Calculated properties

Calculations on SnSrAg2Cl6 (R3) with r2SCAN+SOC (remark: doubtful) yield a hole eff. mass (directional harmonic avg.) of 1.738 m_e. Calculations on GaAl3In2P6 (P1) with r2SCAN meta-GGA yield a hole eff. mass (directional harmonic avg.) of 0.294 m_e, a maximum phonon frequency at Γ (simulation cell) of 443.4 cm-1 and a mixing energy relative to InAl2P3 and InGa2P3 in the Cc structure of 0.788 meV/atom. Calculations on strontium dithionate (R3) with DFT (PBEsol) (remark: doubtful) yield a hole eff. mass (directional harmonic avg.) of 2.308 m_e. Calculations on Zn4BeSe4Te (Imm2) with DFT (PBEsol) (remark: doubtful) yield a hole eff. mass (directional harmonic avg.) of 0.274 m_e. With DFT-LDA, we obtain for ZnSnSeO6 (P312) (remark: doubtful) a hole eff. mass (directional harmonic avg.) of 3.233 m_e. Calculations on Sr4SnTe5 (R-3m) with r2SCAN+rVV10 yield a hole eff. mass (directional harmonic avg.) of 1.419 m_e. Calculations on gallium orthovanadate (Cmcm) with r2SCAN meta-GGA yield a hole eff. mass (directional harmonic avg.) of 1.792 m_e. Calculations on PbNa2GeSe4 (Cm) with DFT (PBEsol) yield a hole eff. mass (directional harmonic avg.) of 0.659 m_e. With GLLB-SC, we obtain for SrAsH (R3m) a hole eff. mass (directional harmonic avg.) of 0.339 m_e. With r2SCAN meta-GGA, we obtain for Sc3CuP2Te2 (P-4m2) a hole eff. mass (directional harmonic avg.) of 1.293 m_e. With SCAN+rVV10, we obtain for KRbGa2Te4 (I422) a hole eff. mass (directional harmonic avg.) of 0.616 m_e and a mixing energy relative to RbGaTe2 and KGaTe2 in the I4/mcm structure of 2.805 meV/atom. With optB88-vdW, we obtain for Al2Ga2SbAs3 (Pmm2) a hole eff. mass (directional harmonic avg.) of 0.083 m_e. With rVV10, we obtain for ThNa2BrCl5 (Cm) (remark: doubtful) a hole eff. mass (directional harmonic avg.) of 2.050 m_e. With r2SCAN+SOC, we obtain for TlRb2KCl6 (R-3) a hole eff. mass (directional harmonic avg.) of 2.528 m_e. Calculations on LiKO (R3m) with DFT (PBEsol) (remark: doubtful) yield a hole eff. mass (directional harmonic avg.) of 2.474 m_e. Calculations on IrCsTe2 (P-3m1) with AK13 yield a hole eff. mass (directional harmonic avg.) of 1.056 m_e. Calculations on SnMoS4 (R3m) with r2SCAN+rVV10 (remark: doubtful: the gap is so narrow that the bands may be inverted) yield a hole eff. mass (directional harmonic avg.) of 0.841 m_e. Calculations on CdSr4O5 (I4/mmm) with PBEsol+D3(BJ) (remark: doubtful) yield a hole eff. mass (directional harmonic avg.) of 0.889 m_e. Calculations on ZnBeS2 (Cm) with DFT (PBEsol) yield a hole eff. mass (directional harmonic avg.) of 0.472 m_e, an isotropic shear modulus μ (Hill approximation) of 47.24 GPa, an E_Hill of 120.0 GPa, a maximum phonon frequency at Γ (simulation cell) of 567.2 cm-1, a νH of 0.271 and a speed of sound (longitudinal, polycrystalline) of 6.569 km s⁻¹. Calculations on KCsSbH (P3m1) with r2SCAN meta-GGA (remark: doubtful) yield a hole eff. mass (directional harmonic avg.) of 1.695 m_e. Calculations on LuYRbF7 (Amm2) with DFT (PBEsol) (remark: doubtful) yield a hole eff. mass (directional harmonic avg.) of 5.779 m_e. Calculations on Na4InI5 (Immm) with r2SCAN meta-GGA yield a hole eff. mass (directional harmonic avg.) of 0.517 m_e. Calculations on ZrMgNa2Te4 (P2/m) with r2SCAN meta-GGA yield a hole eff. mass (directional harmonic avg.) of 0.331 m_e. With r2SCAN meta-GGA, we obtain for HgKF (P4/nmm) a hole eff. mass (directional harmonic avg.) of 0.307 m_e.